ScPdNi4 in F-43m, +3% uniaxial strain along [110], other dimensions held by DFT-PBEsol => lowest optical phonon frequency at Γ (imaginary shown as negative) 112.2 cm-1
Li2LaGaO4 in I-42m by DFT-HSE06 => lowest optical phonon frequency at Γ (imaginary shown as negative) 159.5 cm-1
ScNaO2 in I-42d by PET-OMat-S (machine-learned potential) => lowest optical phonon frequency at Γ (imaginary shown as negative) 169.9 cm-1
YSc3In2N6 in P3m1 by HISS => lowest optical phonon frequency at Γ (imaginary shown as negative) 81.86 cm-1
PbZnAs2 in I-42d by DFT-r2SCAN (remark: metallic, and in good metals electrons carry most of the heat; the lattice part leaves out scattering by electrons, so may be too high) => lowest optical phonon frequency at Γ (imaginary shown as negative) 50.18 cm-1, κl,avg (300 K) 8.999 W/m·K, basal-plane (⊥ c) lattice thermal conductivity at T = 300 K 9.025 W/m·K, κL along the c axis at 300 K 8.946 W/m·K, isotopically pure lattice thermal conductivity κ_pure at 300 K, averaged over x, y and z 9.055 W/m·K
LaMgNS in P4/mmm by DFT-PBEsol => lowest optical phonon frequency at Γ (imaginary shown as negative) -334.8 cm-1
NbCsO3 in R3m, lattice fixed to that of TlNbO3 by DFT-HSE06 => lowest optical phonon frequency at Γ (imaginary shown as negative) 173.5 cm-1
ThCa2S4 in Cmmm, -1.5% uniaxial strain parallel to [001] by r2SCAN+D3(BJ)-ATM => lowest optical phonon frequency at Γ (imaginary shown as negative) 62.54 cm-1, average high-frequency dielectric constant 4.579, directionally averaged long-wavelength refractive index 2.140
AlB2-type HfB2 in P6/mmm, +1.5% biaxial strain in the (10-10) plane by DFT-HSE06 => lowest optical phonon frequency at Γ (imaginary shown as negative) 429.9 cm-1
PtCaN in P42/mmc, biaxial ε∥ = +4.5%, (110) plane by PET-MAD-S 1.6 (machine-learned potential) => lowest optical phonon frequency at Γ (imaginary shown as negative) 45.80 cm-1
VNi in P21/m by MEAM (force field) => lowest optical phonon frequency at Γ (imaginary shown as negative) 160.1 cm-1
SnLiAs in P63mc by DFT-PBEsol => lowest optical phonon frequency at Γ (imaginary shown as negative) 48.07 cm-1
MgPd2In in Fm-3m, on the lattice of TiPd2In by DFT-HSE06 => lowest optical phonon frequency at Γ (imaginary shown as negative) 111.2 cm-1
TaNb2Al9 in Fmmm by PET-MAD-S 1.6 (machine-learned potential) => lowest optical phonon frequency at Γ (imaginary shown as negative) 95.33 cm-1
half-Heusler CaLiP in F-43m by DFT-PBEsol => lowest optical phonon frequency at Γ (imaginary shown as negative) 271.7 cm-1, average high-frequency dielectric constant 6.291, directionally averaged long-wavelength refractive index 2.508, optical anisotropy Δn (ne − no) 0.000
Mg2SnGeN4 in I-4 by PET-MAD-S 1.6 (machine-learned potential) => lowest optical phonon frequency at Γ (imaginary shown as negative) 208.6 cm-1